First-principles data

hydroxylated hexagonal La2O3(0001), with 10.0 OH per nm², C atom (in C6H17HfN2O; bonded to 2 H, N and C; one of 2 alike) of the adsorbed product of the step O-Hf(NEtMe)3* + H2O → O-Hf(NEtMe)2(OH)* + HNEtMe (earlier: Hf(NEtMe)4 binds at O-H and loses NEtMe as HNEtMe), coverage 0.83 per nm²; r2SCAN on r2SCAN+rVV10 geometries (remark: one of several forms of this termination; the surface is metastable, as it has a lower form; the product may have lower forms; a little less sure, as it converged slowly); final-state partial charge on C from Bader analysis, including the charge of the core hole -0.72 e; change in adsorbate Bader electron population from the ground state to the core-hole state (overestimates electron transfer) 0.13
α-cristobalite SiO2(101) with 4.9 Q³ silanols/nm², C atom (in C10H10LaO3; bonded to H and 2 C; C-C 1.38 to 1.42 Å) of the adsorbed product of the step O-La(C5H5)2* + O3 → O-La(C5H5)(C5H5O3)* (earlier: LaCp3 binds at O-H and loses Cp as CpH), surface coverage 0.61 nm⁻²; r2SCAN on r2SCAN+rVV10 geometries (remark: the product may have lower forms); initial-state Bader charge of C (no core hole) -0.09 e
pristine bixbyite-type Y2O3(111), C atom (bonded to H and 2 O, and to O of the surface) of intact adsorbed HCOOH, surface coverage 0.52 nm⁻²; r2SCAN on r2SCAN+rVV10 geometries (remark: at best metastable, as a reacted form is lower); initial-state Bader charge of C (no core hole) 1.57 e; final-state partial charge on C from Bader analysis, including the charge of the core hole 0.45 e; change in adsorbate Bader electron population from the ground state to the core-hole state (overestimates electron transfer) 0.66
hydroxylated monoclinic HfO2(001) surface (7.6 bridging OH/nm²), C atom (bonded to 2 H, C and S) of intact adsorbed EtSH, surface coverage 0.95 nm⁻²; r2SCAN on r2SCAN+rVV10 geometries; initial-state Bader charge of C (no core hole) -0.05 e; final-state partial charge on C from Bader analysis, including the charge of the core hole -1.09 e; change in adsorbate Bader electron population from the ground state to the core-hole state (overestimates electron transfer) 0.16
AlN(0001) with 75% F coverage relative to the top-layer Al sites, C atom (in CH3; bonded to 3 H, and to Al of the surface) of reacted GaMe3 (split into C2H6Ga (on Al and F) and CH3 (on Al)), surface coverage 1.00 nm⁻²; r2SCAN on r2SCAN+rVV10 geometries (remark: the slab has an unscreened polarization field; other products may be lower); initial-state Bader charge of C (no core hole) -0.74 e; final-state partial charge on C from Bader analysis, including the charge of the core hole -1.40 e; change in adsorbate Bader electron population from the ground state to the core-hole state (overestimates electron transfer) 0.20
hydroxylated MgO(111), with 13.1 bridging OH per nm², C atom (in C5H5MgO3; bonded to H, O and 2 C; one of 2 alike) of the adsorbed product of the step O-Mg(C5H5)* + O3 → O-Mg(C5H5O3)* (earlier: MgCp2 binds at O-H and loses Cp as CpH), coverage 1.09 per nm²; r2SCAN on r2SCAN+rVV10 geometries (remark: the product may have lower forms); initial-state Bader charge of C (no core hole) 0.42 e; final-state partial charge on C from Bader analysis, including the charge of the core hole -0.58 e; change in adsorbate Bader electron population from the ground state to the core-hole state (overestimates electron transfer) 0.09
β-Si3N4(10-10) surface with 4.5 NH2 and 4.5 NH groups per nm², C atom (bonded to 3 H and Ga; C-Ga 2.00 Å; one of 2 alike) of intact adsorbed GaMe3, surface coverage 0.76 nm⁻²; r2SCAN on r2SCAN+rVV10 geometries; initial-state Bader charge of C (no core hole) -0.36 e; final-state partial charge on C from Bader analysis, including the charge of the core hole -1.20 e; change in adsorbate Bader electron population from the ground state to the core-hole state (overestimates electron transfer) 0.10
adsorbate-free Ni(111), C atom (in C2H5; bonded to 2 H and C, and to 3 Ni of the surface) of the adsorbed product of the step ZnEt2 → ZnEt* + Et*, surface coverage 1.20 nm⁻²; r2SCAN on r2SCAN+rVV10 geometries (remark: the product may have lower forms); initial-state Bader charge of C (no core hole) -0.34 e; final-state partial charge on C from Bader analysis, including the charge of the core hole -1.12 e; change in adsorbate Bader electron population from the ground state to the core-hole state (overestimates electron transfer) 0.73